Simulation summary

Formula & System & Functional & Remark & Mean initial-state Ga 1s binding-energy shift (of the 38 bonded to 4 O, relative to the mean of all) [eV] & Mean initial-state Ga 1s binding-energy shift (of the 10 bonded to 5 O, relative to the mean of all) [eV] \\
\hline
amorphous Ga-Zn oxide (Ga:Zn = 2:1) & 48 Ga atoms, defect-free, quenched sample 8 & DFT-r2SCAN & not checked against measurements; a learned potential made the glass & 0.04 & -0.14 \\